First-principles data

With r2SCAN+rVV10, we obtain for K<sub>2</sub>LiPS<sub>4</sub> (Fddd, orthorhombic) a hole eff. mass (b direction) of 1.1 m0, an a-axis hole mass m<sub>h</sub>,a of 1.3 m0 and a m<sub>h</sub>* along c of 5.3 m0. With r2SCAN, we obtain for ordered BeTe<sub>0.5</sub>S<sub>0.5</sub> (I-42d, tetragonal) an effective mass of holes in the a–b plane of 0.99 m0 and a m<sub>h</sub>* along c of 0.63 m0. With r2SCAN+rVV10, we obtain for C<sub>14</sub>H<sub>8</sub>Br<sub>2</sub>F<sub>2</sub>O<sub>2</sub> (P2<sub>1</sub>/c, monoclinic) an a-axis hole mass m<sub>h</sub>,a of 7.2 m0, a hole effective mass m<sub>h</sub>* normal to the (001) plane of 16 m0 and a hole eff. mass (b direction) of 33 m0. Calculations on Tl2HgSiSe4 (I-42m) with r2SCAN+rVV10 yield an effective mass of holes in the a–b plane of 0.53 m0 and a m<sub>h</sub>* along c of 4.0 m0. Calculations on Cu<sub>4</sub>PtO<sub>5</sub> (P2/m, monoclinic) with r2SCAN yield a hole effective mass m<sub>h</sub>* at 21° from [100] of 1.9 m0, a hole eff. mass (b direction) of 3.6 m0 and a hole mass along an axis tilted 9° from [101] of 6.8 m0. Calculations on chalcopyrite cadmium silicon arsenide with r2SCAN yield an effective mass of holes in the a–b plane of 0.46 m0 and a m<sub>h</sub>* along c of 0.17 m0. Calculations on CoCrCl<sub>6</sub> (C2, monoclinic) with r2SCAN+U+rVV10 yield an effective mass of holes at 2° to the ab-plane normal of 4.0 m0, a hole eff. mass (b direction) of 4.9 m0 and a hole effective mass m<sub>h</sub>* at 2° from [100] of 15 m0. With r2SCAN+rVV10, we obtain for C<sub>7</sub>H<sub>4</sub>O<sub>3</sub>Pb (P2<sub>1</sub>/c, monoclinic) a hole band mass in a direction inclined at 18° to [001] of 2.4 m0, a hole eff. mass (b direction) of 3.9 m0 and a hole eff. mass (18° from bc-plane normal) of 5.5 m0. With r2SCAN+rVV10, we obtain for CsRb<sub>2</sub>ScCl<sub>6</sub> (P2<sub>1</sub>/c, monoclinic) an effective mass of holes at 8° to the ab-plane normal of 4.3 m0, a hole eff. mass (b direction) of 17 m0 and a hole effective mass m<sub>h</sub>* at 8° from [100] of 21 m0. Calculations on Zn<sub>3</sub>Al<sub>2</sub>S<sub>6</sub> (R3, rhombohedral) with r2SCAN yield an effective mass of holes in the a–b plane of 4.7 m0 and a m<sub>h</sub>* along c of 0.58 m0. With r2SCAN, we obtain for Cs<sub>2</sub>SnF<sub>4</sub> (Cmcm, orthorhombic) a m<sub>h</sub>* along c of 0.35 m0. With r2SCAN, we obtain for La<sub>2</sub>(SeO<sub>3</sub>)<sub>3</sub> (lanthanum selenite) (P-1, triclinic) a hole mass along an axis tilted 6° from [011] of 3.8 m0, a hole mass along an axis tilted 26° from [1−11] of 10 m0 and a hole mass along an axis tilted 8° from [11−1] of 36 m0.